Simulation summary

When one N atom replacing one O atom in a-InGaZnO4 cooled at a rate of 270 K ps⁻¹ (on the oxygen site formerly bound to gallium at 1.83 Å, zinc at 2.02 Å and indium at 2.14 and 2.21 Å, Fermi energy at the conduction band edge, with respect to ½N2 and ½O2) is calculated with DFT-r2SCAN (remark: a learned potential made the glass; not checked against measurements, and a related check on crystals missed; a single hole may be bound too weakly; one site in one model), the formation energy in charge state 0 is 4.89 eV.
When the reaction Rh(CH2CHCH2)3(g) + 51/2 H2O2(g) → Rh(s) + 9 CO2(g) + 33 H2O(g) is calculated with CCSD(T) with measured sublimation enthalpies, the ΔH_298K for the reaction is -86.37 eV.
We ran RPBE on near-interfacial V_O in Si0.5Ge0.5(001)/SiO2/HfO2 (Si0.5Ge0.5 pseudomorphic to Si) (0.3 Å into the Si0.5Ge0.5 from interface 1, the upper (001) face of Si0.5Ge0.5 against SiO2, total charge 0, reaction: Si-Si + H2 → Si-H + H-Si) (remark: one path at one site in one model; not checked against measurements) and found that its forward activation energy is 2.43 eV, its backward barrier is 1.39 eV and its energy difference between final and initial states, E_f − E_i is 1.04 eV.
We ran DFT-r2SCAN on an O vacancy in amorphous Ga-Zn oxide (Ga:Zn = 5:1) (174-atom sample no. 8, Fermi level at the conduction band minimum, against ½O2) (remark: a learned potential made the glass; not checked against measurements) and found that its ΔE_f(min) + ΔE_m(long-range) for charge state +2 is 4.88 eV.